DFT results

According to r2SCAN, SrCu4Ga4 (I4/m) has a D(E) averaged from about 0.2 eV below to about 0.2 eV above E_F of 0.180 states/eV per atom.

At the mBEEF level, the Nb3W4(10-11) surface (R-3m) (7.7 Å film) shows a D(E) averaged from about 0.2 eV below to about 0.2 eV above E_F of 0.863 states/eV per atom.

According to PBEsol, the La2RuCo3(10-10) surface (P6_3/mmc) (8.9 Å film) has a D(E) averaged from about 0.2 eV below to about 0.2 eV above E_F of 1.289 states/eV per atom, an electron spin polarization in an energy window around E_F of -38.64 % and a largest single-site spin moment (m_max) of 1.270 Bohr magnetons.

According to LDA, the (100) surface of Zn2In3 (P4/mbm) (14.4 Å film) has a D(E) averaged from about 0.2 eV below to about 0.2 eV above E_F of 0.375 states/eV per atom.

At the PBEsol level, the (110) surface of LiCu2Si (Fm-3m) (8.0 Å film) shows a D(E) averaged from about 0.2 eV below to about 0.2 eV above E_F of 0.309 states/eV per atom.

At the r2SCAN level, the ScPd3Au3(0001) surface (R-3) (9.3 Å film) shows a D(E) averaged from about 0.2 eV below to about 0.2 eV above E_F of 0.400 states/eV per atom.

According to LDA, a slab model of the (100) surface of Mn5Ge (about 7 Å thick, with Fe for the outermost Mn) (remark: doubtful) has a D(E) averaged from about 0.2 eV below to about 0.2 eV above E_F of 1.103 states/eV per atom, an electron spin polarization in an energy window around E_F of 5.71 % and a largest single-site spin moment (m_max) of 3.337 Bohr magnetons.

According to r2SCAN, Sc4Rh2NiGa (R-3m) has a D(E) averaged from about 0.2 eV below to about 0.2 eV above E_F of 0.547 states/eV per atom.

According to optB88-vdW, the Co4Pd(10-11) surface (R-3m) (4.4 Å film) has a D(E) averaged from about 0.2 eV below to about 0.2 eV above E_F of 1.096 states/eV per atom, an electron spin polarization in an energy window around E_F of -73.77 % and a largest single-site spin moment (m_max) of 1.938 Bohr magnetons.

According to PBEsol, the (100) surface of BaIrCu (C2/m) (5.3 Å film) has a D(E) averaged from about 0.2 eV below to about 0.2 eV above E_F of 0.376 states/eV per atom.

At the rev-vdW-DF2 level, the LaRuSi2(010) surface (P2_1/m) (8.2 Å film) shows a D(E) averaged from about 0.2 eV below to about 0.2 eV above E_F of 0.552 states/eV per atom.

According to HSE06, the (10-10) surface of WRu5 (P-62m) (8.2 Å film) has a D(E) averaged from about 0.2 eV below to about 0.2 eV above E_F of 0.896 states/eV per atom.

At the PBEsol level, VRh3 (P6_3/mmc) shows a D(E) averaged from about 0.2 eV below to about 0.2 eV above E_F of 0.621 states/eV per atom.

At the LDA level, the TiTa(100) surface (P4/nmm) (14.7 Å film) shows a D(E) averaged from about 0.2 eV below to about 0.2 eV above E_F of 1.614 states/eV per atom.

According to r2SCAN, a (100) film of IrNi4 (about 8 Å thick ({310} on the underlying cubic axes)) has a D(E) averaged from about 0.2 eV below to about 0.2 eV above E_F of 1.052 states/eV per atom, an electron spin polarization in an energy window around E_F of -60.56 % and a largest single-site spin moment (m_max) of 0.971 Bohr magnetons.

At the r2SCAN level, a slab model of the (100) surface of YAu (about 11 Å thick) shows a D(E) averaged from about 0.2 eV below to about 0.2 eV above E_F of 0.687 states/eV per atom.

At the N12 level, VWPd4 (P4/mmm) shows a D(E) averaged from about 0.2 eV below to about 0.2 eV above E_F of 0.908 states/eV per atom.

At the HSE06 level, the Sr2CaAu(110) surface (Pnma) (9.4 Å film) shows a D(E) averaged from about 0.2 eV below to about 0.2 eV above E_F of 0.699 states/eV per atom.

According to optPBE-vdW, the Ni4Al(001) surface (Imma) (5.9 Å film) has a D(E) averaged from about 0.2 eV below to about 0.2 eV above E_F of 1.213 states/eV per atom, an electron spin polarization in an energy window around E_F of -43.65 % and a largest single-site spin moment (m_max) of 0.314 Bohr magnetons.

According to HSE06, the (010) surface of V3W3Mo2 (Immm) (10.9 Å film) has a D(E) averaged from about 0.2 eV below to about 0.2 eV above E_F of 0.579 states/eV per atom.

According to SOGGA, the Ru5Rh(11-20) surface (P-6m2) (6.7 Å film) has a D(E) averaged from about 0.2 eV below to about 0.2 eV above E_F of 1.381 states/eV per atom.

According to HSE06, the BaSr(110) surface (Fd-3m) (10.1 Å film) (remark: doubtful) has a D(E) averaged from about 0.2 eV below to about 0.2 eV above E_F of 0.983 states/eV per atom.

According to r2SCAN, the Hf2ZrNbN4(11-20) surface (R-3m) (6.3 Å film) has a D(E) averaged from about 0.2 eV below to about 0.2 eV above E_F of 0.494 states/eV per atom.

At the PBEsol level, the MnFe4(001) surface (I4/mmm) (21.0 Å film) shows a D(E) averaged from about 0.2 eV below to about 0.2 eV above E_F of 1.222 states/eV per atom, an electron spin polarization in an energy window around E_F of 24.19 % and a largest single-site spin moment (m_max) of 2.865 Bohr magnetons.

According to mBEEF, the NiCuAl3(11-20) surface (R3m) (4.2 Å film) (remark: doubtful) has a D(E) averaged from about 0.2 eV below to about 0.2 eV above E_F of 0.702 states/eV per atom.

At the HSE06 level, the ZrTiC2(11-20) surface (R-3m) (9.5 Å film) shows a D(E) averaged from about 0.2 eV below to about 0.2 eV above E_F of 0.153 states/eV per atom.

At the PBEsol level, the Ca3Mg3In2(10-10) surface (P-62m) (13.9 Å film) shows a D(E) averaged from about 0.2 eV below to about 0.2 eV above E_F of 0.778 states/eV per atom.

According to HISS, the Ir3Rh5(110) surface (P4/mmm) (9.5 Å film) (remark: doubtful) has a D(E) averaged from about 0.2 eV below to about 0.2 eV above E_F of 0.781 states/eV per atom.

At the HSE06 level, TiAg2 (P6/mmm) shows a D(E) averaged from about 0.2 eV below to about 0.2 eV above E_F of 0.632 states/eV per atom and a Fermi velocity averaged over the Fermi surface of 5.115 10⁵ m/s.

According to r2SCAN, the YZrGe(100) surface (P4/nmm) (12.4 Å film) has a D(E) averaged from about 0.2 eV below to about 0.2 eV above E_F of 0.933 states/eV per atom.

According to r2SCAN, the CaAg2Ge2(100) surface (I4/mmm) (6.4 Å film) (remark: doubtful) has a D(E) averaged from about 0.2 eV below to about 0.2 eV above E_F of 0.371 states/eV per atom.

At the PBEsol level, a slab model of the (110) surface of YAuCuIn (about 10 Å thick, with Ag for the outermost Au) shows a D(E) averaged from about 0.2 eV below to about 0.2 eV above E_F of 0.640 states/eV per atom.